First-principles data

## MoFeSi (F-43m)
DFT-r2SCAN results
400–700 nm absorption cross section per volume of a sphere in water in the small-particle limit: 8.2 μm²/μm³
700–1350 nm absorption cross section per volume of a sphere in water in the small-particle limit: 0.81 μm²/μm³

## CdO (P3m1)
DFT-HSE06 results
calculated direct band gap: 1.05 eV
calculated band gap with SOC: 1.03 eV
calculated direct gap Eg,dir with spin-orbit coupling included: 1.03 eV
observed: CdO (Fm-3m): optical gap = 2.5 eV; CdO (rock salt, Fm-3m): smallest direct gap = 2.3 eV

## Fr2PdH4 (P4_2/mnm)
r2SCAN+rVV10 shifted to the HSE06 gap results
direct-transition absorption onset at α = 1 × 10⁴ cm⁻¹: 4.46 eV
calculated absorption threshold measured from the band-gap energy: 0.22 eV
direct-transition absorption onset at α = 10 × 10⁴ cm⁻¹: 4.55 eV
linear absorption coefficient (direct transitions, 589 nm): 0.00 per μm
ideal solar conversion efficiency of a 0.5 micron thick PV cell without phonon-assisted absorption: 0.0 %

## Na2LiPuBr6 (R3)
DFT-HSE06 results
calculated direct band gap: 3.48 eV

## Zr3VCo8 (R3m)
DFT-r2SCAN results
μ_0M_s: 0.78 T
spin polarization at the Fermi level: -11 %

## (NH4)3Ga2(PO4)3 (C2/c)
DFT-r2SCAN results
dNN(N–H): 1.02 Å
dNN(P–O): 1.52 Å
dNN(Ga–O): 1.84 Å

## CrRh4Ir (Cmmm)
DFT-r2SCAN results
maximum ρλ over the transport axes: 7.77 ×10⁻¹⁶ Ω m²
degree of transport spin polarisation: 38 %

## Ca2Au2Bi (Cmmm)
r2SCAN+rVV10 results
magnitude of the Bi quadrupole coupling constant: 605 MHz
maximum bismuth nuclear quadrupole resonance (NQR) frequency: 99.7 MHz

## ScPdPt (P6_3/mmc)
DFT-r2SCAN results
partial DOS of Sc 3d states at EF per eV and Sc atom: 0.39
partial DOS of Pd 4d states at EF per eV and Pd atom: 0.11
partial DOS of Pt 5d states at EF per eV and Pt atom: 0.15

## Th2Al2C3 (Pnnm)
DFT-r2SCAN results
ε2^inter(3 eV): 16
ε2^inter(5 eV): 9.0

## Mg3Cu (Pnma)
DFT-r2SCAN results
spectral width of the hyperbolic regime: 0.00 eV
average interband contribution to Im(ε) in the 800–2500 nm range: 74

## Cs3NdHo2Se6 (C2/m)
r2SCAN+rVV10 results
energy separation between the two highest valence bands: 0.00 eV

## ZnO (zinc oxide) (Pbca)
DFT-r2SCAN results
44 component of the elastic stiffness tensor in Voigt notation: 34.1 GPa
55 component of the elastic stiffness tensor in Voigt notation: 37.7 GPa
66 component of the elastic stiffness tensor in Voigt notation: 39.6 GPa

## Zr2Co (I4/mcm)
DFT-r2SCAN results
11 component of the elastic stiffness tensor in Voigt notation: 154 GPa
12 component of the elastic stiffness tensor in Voigt notation: 138 GPa
13 component of the elastic stiffness tensor in Voigt notation: 59.6 GPa
33 component of the elastic stiffness tensor in Voigt notation: 164 GPa
44 component of the elastic stiffness tensor in Voigt notation: 33.1 GPa
66 component of the elastic stiffness tensor in Voigt notation: 35.3 GPa

## Ni2GeTe (Pmmn)
DFT-r2SCAN results
density of states at the Fermi energy including spin-orbit interaction: 0.48 per eV per atom

## CdUO4 (cadmium uranate) (Cmmm)
DFT-r2SCAN results
me*: 12.00 m₀